{"formula": "LiGe2", "sg": "R-3m, #166", "case": "+1% [0001] uniaxial strain", "xc": "LDA", "electronic DOS in a window of about ±0.2 eV centered on the Fermi energy [states/eV per atom]": 0.332, "mean magnitude of the group velocity on the Fermi surface [10⁵ m/s]": 7.687, "strain energy per atom [meV atom⁻¹]": 0.269, "uniaxial normal stress (compression negative) [GPa]": 0.495}
{"formula": "LaIr3B", "sg": "Pm-3m, #221", "xc": "GGA-PBEsol", "E_f [eV/atom]": -0.46}
{"formula": "TaSe2", "sg": "R-3m, #166", "case": "-1.6% isotropic strain within the (0001) plane", "xc": "LDA", "electronic DOS in a window of about ±0.2 eV centered on the Fermi energy [states/eV per atom]": 0.530, "mean magnitude of the group velocity on the Fermi surface [10⁵ m/s]": 5.141}
{"formula": "WNb2S4Se2", "sg": "P-6m2, #187", "xc": "r²SCAN+D3(BJ)", "E_f [eV/atom]": -1.05}
{"formula": "Pu2Rh2In", "sg": "P4/mbm, #127", "xc": "HSE", "calculated E_g [eV]": 0.00}
{"formula": "HfOS", "sg": "P213", "case": "+3% uniaxial strain along [001]", "xc": "PET-OMat-S (machine-learned potential)", "strain energy per atom [meV atom⁻¹]": 5.884, "uniaxial normal stress (compression negative) [GPa]": 4.019}
{"formula": "CoNiGeSi", "sg": "Pm, #6", "case": "-0.5% isotropic strain within the (001) plane", "xc": "LAK", "electronic DOS in a window of about ±0.2 eV centered on the Fermi energy [states/eV per atom]": 0.298}
{"formula": "ordered Sn1.5GeSi0.5N4", "sg": "R3m, #160", "case": "+1% [1-100] uniaxial strain", "xc": "HSE", "cell length a [angstrom]": 6.076, "unit-cell parameter c [angstrom]": 14.74, "crystal density [g cm⁻³]": 6.825, "mean nearest-neighbour (NN) spacing [angstrom]": 1.927, "shortest Si nearest-neighbour distance [angstrom]": 1.781, "longest Si–X distance (X = first-shell neighbor) [angstrom]": 1.856}
{"formula": "W3Al", "sg": "P4/mmm", "case": "on the lattice of Nb3Al", "xc": "r²SCAN", "electronic DOS in a window of about ±0.2 eV centered on the Fermi energy [states/eV per atom]": 0.811, "mean magnitude of the group velocity on the Fermi surface [10⁵ m/s]": 3.494}
{"formula": "FeMnAl2", "sg": "P4/mmm, #123", "xc": "WC", "calculated E_g [eV]": 0.00}
{"formula": "Zn6STeSe4", "sg": "C2/m, #12", "xc": "r²SCAN", "cell volume per atom [A^3/atom]": 19.3}
{"formula": "PbS", "sg": "P63mc", "case": "+2% biaxial strain in the (0001) plane", "xc": "GLLB-SC", "electron effective mass [m_e]": 0.28, "experiment": "PbS (Fm-3m): electron mass = 0.16 m_e (300 K, n-type, 1-17e17 cm-3, apparent Faraday mass assuming spherical energy surfaces, Faraday rotation)"}
{"formula": "ordered In0.75Ga0.25Se0.75S0.25", "sg": "R3m, #160", "case": "[11-20]–[0001] shear strain: +2.4%", "xc": "SevenNet-l3i5+D3(BJ) (machine-learned potential)", "strain energy per atom [meV atom⁻¹]": 0.354, "shear stress [GPa]": 0.169}
{"formula": "CoPdSi2", "sg": "Pmc2_1, #26", "xc": "r²SCAN", "cell volume per atom [A^3/atom]": 13.0}
{"formula": "YLu2TaO7", "sg": "Cmcm", "case": "+1.5% biaxial strain in the (001) plane", "xc": "r²SCAN", "electron effective mass [m_e]": 1.16}
{"formula": "TaMo2", "sg": "Fd-3m, #227", "xc": "r²SCAN", "electronic DOS in a window of about ±0.2 eV centered on the Fermi energy [states/eV per atom]": 0.932}